DFT results

ZrLi₂KCsTe₄ in #3; r2SCAN meta-GGA (remark: doubtful); CBM effective mass: 1.19 m₀
KRbZnSe2 in Ima2; HSE06 hybrid DFT; maximum zone-centre phonon frequency ω_max of the modelled cell: 218.3 cm^-1; excess enthalpy over a mechanical mixture of Ibam K₂ZnSe₂ and Ibam Rb₂ZnSe₂: 3.610 meV/atom